Within LDA (VWN), zirconium chloronitride (ZrNCl) (space group R-3m) is found to have an electron effective mass m* of 0.87 m_e.

cubic cadmium difluoride was studied in vdW-DF, where its electron effective mass m* equals 0.38 m_e. Experimentally, it has an electron mass of 0.4 m_e.

HfSnSiGeO8 (space group Cm) was studied in PBE, where its electron effective mass m* equals 0.41 m_e.

Within GLLB-SC, Sn4Se7S (space group R3m) is found to have an electron effective mass m* of 0.36 m_e.

Within LDA, InGaSeTe (space group R3m) is found to have an electron effective mass m* of 0.06 m_e.

Within PBEsol, In3AlGa2N6 (space group Cm) is found to have an electron effective mass m* of 0.07 m_e.

Within PBEsol, titanium orthosilicate (TiSiO4) (space group Cmmm) is found to have an electron effective mass m* of 0.81 m_e.

Within PBE+D4+U, Zn8SeS6O (space group F-43m) is found to have an electron effective mass m* of 0.21 m_e.

A two-dimensional structure of HfSSe (space group C2/m) (3 layers) was studied in PBE+D3(BJ) (remark: doubtful), where its electron effective mass m* equals 0.32 m_e.

GeBi2Te4 (space group R3m) was studied in rev-vdW-DF2 (remark: doubtful: the gap is so narrow that the bands may be inverted), where its electron effective mass m* equals 0.12 m_e.

Within PBE, BaSrMnSnO6 (space group P3m1) (remark: doubtful) is found to have an electron effective mass m* of 1.58 m_e.

Within PBE+D3(BJ), Sn3GeS4Se4 (space group P3m1) is found to have an electron effective mass m* of 0.46 m_e.

Within GLLB-SC, BiSbTe3 (space group C2/m) is found to have an electron effective mass m* of 0.12 m_e.

SnWO5 (space group Pmc2_1) was studied in RPBE, where its electron effective mass m* equals 0.47 m_e.

alpha-quartz silicon(IV) oxide was studied in PBEsol, where its electron effective mass m* equals 0.50 m_e. Measurements on SiO2 (amorphous) find an electron mass of 0.5 m_e (film, tunnelling effective mass, thermally grown thin oxide, Fowler-Nordheim tunnelling).

Within rev-vdW-DF2, LiZnPTe3Se (space group P1) (remark: doubtful: the cells may differ in a second way, such as a distortion that only some of them made, so their differences needn't come from the stated change) is found to have an electron effective mass m* of 0.74 m_e.

Within PBE+D3, Li2InGaO4 (space group P-3m1) is found to have an electron effective mass m* of 0.32 m_e.

Within PBE, In3GaO6 (space group R3) is found to have an electron effective mass m* of 0.15 m_e.

In2Al3As5 (space group C2) was studied in PBE, where its electron effective mass m* equals 0.07 m_e.

Within r2SCAN, MgZnIn4O8 (space group F-43m) is found to have an electron effective mass m* of 0.24 m_e.

Within PBE, Sc4O3Se2S (space group C2) is found to have an electron effective mass m* of 1.71 m_e.

Na2BiSbO6 (space group R3) was studied in AM05, where its electron effective mass m* equals 0.43 m_e.

Ga2Te2Se (space group Cc) was studied in PBEsol, where its electron effective mass m* equals 0.22 m_e.

Within r2SCAN, Cs3RbF4 (space group Pm-3m) is found to have an electron effective mass m* of 0.44 m_e.

Ti2SnSi3O12 (space group P1) was studied in r²SCAN+rVV10, where its electron effective mass m* equals 1.20 m_e.

Within LAK, Mg2Ge2AsP3 (space group C2) (remark: doubtful) is found to have an electron effective mass m* of 0.70 m_e.

Within rev-vdW-DF2, WSeTe (space group P6_3mc) is found to have an electron effective mass m* of 0.46 m_e.

Ti2GeO6 (space group C2) was studied in PBEsol, where its electron effective mass m* equals 1.79 m_e.

Within PBE+D3(BJ), a two-dimensional structure of LaScTe3 (space group P3m1) (1 layer) is found to have an electron effective mass m* of 1.42 m_e.

Within PBE, ScInN2 (space group P2/m) is found to have an electron effective mass m* of 0.45 m_e.

Within PBEsol, BaSrLaRuO6 (space group R3) (remark: doubtful: the gap is so narrow that the bands may be inverted) is found to have an electron effective mass m* of 0.83 m_e.

ZrSnS4 (space group Imma) was studied in PBEsol (remark: doubtful: the gap is so narrow that the bands may be inverted), where its electron effective mass m* equals 0.48 m_e.